First-principles data

With r2SCAN+rVV10, we obtain for C18H32Cl2N2O4 (P-1, triclinic) an average QTAIM atomic volume of C of 8.7 Å3, an average QTAIM atomic volume of H of 5.9 Å3, an average QTAIM atomic volume of O of 16.0 Å3, an average QTAIM atomic volume of N of 8.4 Å3 and an average QTAIM atomic volume of Cl of 29.8 Å3.
Calculations on AcCu2GaS4 (I222, orthorhombic) with r2SCAN shifted to the HSE06 gap yield a computed excess of the optical onset over the energy gap of 0.89 eV, an energy at which direct absorption first reaches 10 per micrometre of 3.02 eV, a direct optical absorption coefficient α at λ = 589 nm of 0.54 per μm and an ideal solar conversion efficiency of a 0.5 micron thick PV cell without phonon-assisted absorption of 14.7 %.
With r²SCAN, we obtain for Ba2Pt3AuGa4 (P-4m2, tetragonal) an imaginary part of the interband dielectric function at 3 eV of 7.5 and an imaginary part of the interband dielectric function at 5 eV of 5.4.
With r2SCAN+U, we obtain for Sr2ZrWO6 (P-1, triclinic) an average volume per atom of 13 Å³/atom.
With r2SCAN+rVV10, we obtain for C10H10AgClN4O4S (P21212) an electron effective mass m* of 6.00 mₑ.
With r2SCAN+rVV10, we obtain for C28H26N4S4 (P-1, triclinic) a ΔE_hull of 233 meV per atom, a cohesive energy per atom of 4.92 eV per atom and a mass density of 1.46 g/cm^3.
With r²SCAN, we obtain for La6ZnSn2 (P-62m, hexagonal) an electronic density of states N(EF) with SO coupling of 0.73 per eV per atom.
Calculations on rhabdophane-type lanthanum phosphate with r²SCAN yield an elastic constant C11 of 155 GPa, an elastic constant C12 of 58.8 GPa, an elastic constant C13 of 59.6 GPa, an elastic constant C33 of 225 GPa and an elastic constant C44 of 35.5 GPa.
With r2SCAN+U, we obtain for LiPuVF6 (P-31c, trigonal) a m(Pu) of 4.44 Bohr magnetons and a m(V) of 2.25 Bohr magnetons.
With r²SCAN, we obtain for CrPd6In (P4/mmm) an average volume per atom of 15 Å³/atom.
With r2SCAN+rVV10, we obtain for NH4TiOF3 (Pma2, orthorhombic) a hole effective mass along [100] of 0.97 mₑ and a hole mass parallel to the c-axis of 2.8 mₑ.
Calculations on Rb3Ac2NpS6 (C2/m, monoclinic) with r2SCAN+rVV10 yield an electron effective mass m* of 0.63 mₑ.
Calculations on (NH4)2TiF6 (P-3m1) with r2SCAN with spin–orbit coupling yield a r²SCAN energy gap with spin-orbit interaction of 5.51 eV.
With r²SCAN, we obtain for the Mössbauer signal from 151Eu nuclei in Ba2Eu3Si7 (P-62m, hexagonal) a Eu Mössbauer isomer shift with respect to EuF3 of -8.3 mm/s, an eQV_zz(Eu) of 4.02 mm/s, an electric field gradient Vzz at Eu of 3.20 ×10²¹ V/m² and an asymmetry parameter η of the Eu EFG tensor of 0.20.
Calculations on Mg3Ag2 (I4/mmm, tetragonal) with r²SCAN yield an average volume per atom of 19 Å³/atom.
Calculations on C12H10Br2O3 (P-1, triclinic) with r2SCAN+rVV10 yield a DOS effective mass md* of the conduction band of 8.7 mₑ, a conduction-band effective DOS at 300 K of 6.4e+20 cm⁻³, an energy distance from the lowest conduction band to the next of 0.00 eV, a hole effective mass mp* of 6.1 mₑ, a density of states effective mass of holes of 7.8 mₑ and an effective DOS Nv (T = 300 K) of 5.5e+20 cm⁻³.